DFT results

a-Ga₂O₃, Ga atom (bonded to 5 O at 1.85 to 2.03 Å), defect-free, melt-quenched sample 3
functional: r2SCAN with semicore states
remark: such values missed their lab check; a learned potential made the glass
⁷¹Ga quadrupole coupling constant (C_Q): -21.2 MHz

a-InGaZnO₄ (low density, 5.24 g/cc), Zn atom (bonded to 4 O and 1 H; to 4 O without the defect; 1.73 Å from the defect) at interstitial H (charge -1; as H on metal; nearest metals Zn at 1.6 Å, Zn at 1.7 Å, Ga at 2.7 Å, Zn at 3.1 Å and In at 3.1 Å)
functional: LAK on r2SCAN geometries
remark: such values missed their lab check; a learned potential made the glass; usually not the lowest form at this charge
zinc-67 quadrupolar coupling C_Q: 14.6 MHz

near-interfacial H_i defect in an a-HfO₂/a-In₃GaZn₂O₈ stack, distance to interface 1 = 1.7 Å, in a-HfO₂, CN(O) = 1 at q = +1, CN(In) = 1 and CN(Zn) = 1 at q = -1
functional: HISS
remark: one site in one model; shallow levels aren't counted
stable charge state q for any EF in the a-In₃GaZn₂O₈ gap: 1 e

coherently strained Re on Pt(100)
functional: r2SCAN+rVV10
remark: this method missed its lab check on wetting
per-atom energy of deposited monolayer 1 relative to the unstrained bulk metal (negative if the film wets the substrate): 0.97 eV
ΔEf (ML 2) per atom vs. unstrained bulk metal: -0.27 eV
ΔEf (ML 3) per atom vs. unstrained bulk metal: 0.02 eV
change in surface energy on adding the first monolayer, relative to the bulk metal: 2.02 J/m^2
first-layer binding energy per atom with respect to isolated gas-phase atoms (positive if bound): 6.99 eV
energy cost per atom of placing the first monolayer in the second layer, with the substrate's top layer above it: -1.57 eV

amorphous In-Ga-Zn-O (In:Ga:Zn = 1:4:1), O atom (bonded to 1 In and 2 Ga; 3.48 Å from the defect) at an O vacancy holding one H (charge +1; as H on metal; the missing O was bonded to 1 In and 2 Ga; nearest metals Ga at 1.9 Å, In at 2.5 Å, Ga at 2.9 Å, Ga at 2.9 Å and Ga at 3.3 Å)
functional: HSE06 on r2SCAN geometries
remark: such values missed their lab check; a learned potential made the glass
NQCC C_Q for ¹⁷O: 3.92 MHz

α-quartz SiO₂(0001) surface at a geminal hydroxyl coverage of 9.7 nm⁻², Al atom (bonded to O and 2 C, and to O of the surface) of intact adsorbed AlMe2(OiPr), coverage = 0.70/nm2
functional: r2SCAN ΔSCF on r2SCAN+rVV10 geometries
remark: its lab check passed, but had no case like this; its calibration, in a metal, may not carry over
BE(Al 2p3/2) relative to E_vac of the surface prior to adsorption (single-line experimental calibration): 78.54 eV

reaction Co(PF₃)* → Co* + PF₃* on Si-terminated CoSi₂(111)
functional: harmonic transition-state theory on optB88-vdW//rev-vdW-DF2
remark: the same calculation in rev-vdW-DF2 missed its lab check on barriers; the barrier may be too low, as DFT didn't follow the whole path
log10 of the rate constant of the forward reaction in s⁻¹ at 200 °C: -5.1
log10 of the rate constant of the forward reaction in s⁻¹ at 300 °C: -1.9
log10 of the rate constant of the forward reaction in s⁻¹ at 400 °C: 0.4
base-10 logarithm of the per-site reverse rate constant in s⁻¹ at 300 °C and unit coverages: 3.7

rutile TiO2 with 2 Ba for Ti and 2 O vacancies in 8 formula units, lowest arrangement found, stress-free, space group Ima2, the ideal rutile cell's axes a ≤ b
functional: DFT-PBEsol
remark: the same calculation in r2SCAN+rVV10 missed its lab check; the rutile cell is probably only metastable; the rutile cell is partly reconstructed; functionals give different space groups; undoped rutile TiO2 comes out much too soft
wavenumber of the soft transverse optical phonon polarised along a: 195 cm⁻¹
soft-mode wavenumber along b: 195 cm⁻¹
soft phonon frequency for polarization along c: 174 cm⁻¹
soft-mode fraction of the ionic dielectric tensor component ε_ion,aa: 0.11
relative contribution of the soft mode to the lattice dielectric constant along b: 0.11
soft-mode share of the c-axis lattice permittivity: 0.29

a-HfO₂ with an OH site density of 6.7 sites/nm², reaction C4H10O3P* + H2 → BuPO3H2 + H* at a full inhibitor layer of butylphosphonic acid (bound by BuPO3H2 + OH* → PC4H10O3* + H2O; 3.3 per nm²), at a gas pressure of 10 Pa, in a 1.19 nm² simulation cell
functional: transition-state theory on optB88-vdW//r2SCAN+rVV10
remark: r2SCAN+rVV10 missed its lab check on layers' densities and losses; one patch of a glass that a learned potential made; the loss may only thin the layer
log10(net TOF / s⁻¹) at 150 °C, without competing reactions: -35.1
log10(net TOF / s⁻¹) at 250 °C, without competing reactions: -26.3
log10(net TOF / s⁻¹) at 350 °C, without competing reactions: -20.4
log10(net TOF / s⁻¹) at 450 °C, without competing reactions: -16.2

Mg-substituted polar orthorhombic ZrO₂ with Mg on 3.12% of cation sites and 1.56% of the O sites vacant to compensate it, (001) film, +3% biaxial strain, one Zr₃₁MgO₆₃ SQS
functional: r2SCAN+rVV10
Q_Bader(Mg), mean: 1.76 e
Q_Bader(Zr), mean: 2.69 e
Q_Bader(O), mean: -1.35 e

amorphous Ga-Zn oxide (Ga:Zn = 2:1), O atom (bonded to 2 Ga and 1 Zn; 3.06 Å from the defect) at interstitial H (charge -1; as a hydroxyl; nearest metals Zn at 2.6 Å, Zn at 2.6 Å, Zn at 2.6 Å, Zn at 2.7 Å and Zn at 2.7 Å)
functional: DFT-r2SCAN
remark: not checked against measurements; a learned potential made the glass; metals trap two of the electrons, and in HSE06 such forms are almost never as stable as charge +1; includes a lasting rearrangement of the glass; without the cell's charged background, about 0.2 eV higher per unit of positive charge; with the core hole its sign may differ
initial-state oxygen 1s core-electron binding energy minus its mean value in the film without defects: -0.48 eV
initial-state O 1s core-level binding energy shift relative to the same atom in the defect-free structure: 0.00 eV

Pbcn-phase HfO₂ with Sb substituting 18.8% of the cations, compensated by O vacancies at 4.69% of O sites, fully relaxed, single Hf₂₆Sb₆O₆₁ SQS
functional: DFT-PBEsol
remark: not checked against measurements
smallest pseudocubic lattice constant: 4.983 angstrom
middle pseudocubic lattice parameter: 5.209 angstrom
max(apc, bpc, cpc): 5.610 angstrom